DFT-r2SCAN gives Si substituting for C close to the interface of SiO2 with the polar 4H-SiC surfaces (1.1 Å from the SiO2/4H-SiC(0001) interface (Si face, interface 1), on the SiC side, site bonded to 4 Si) (remark: one site in one model; shallow levels aren't counted) a thermodynamically stable charge state over the entire 4H-SiC band gap of 0.00 e.